1. NiSc2Mg in P4/mmm, (110) facet, 4.5 Å film: HSE12s (remark: doubtful: it includes the strain energy of another functional's geometry) γ_surf 1.14 J/m^2
2. aluminium in P4_132, (001) facet, 5.2 Å film: r²SCAN γ_surf 0.94 J/m^2; vs experiment: Al (Fm-3m): mean surface energy = 1.08 J/m² (solid at melting point)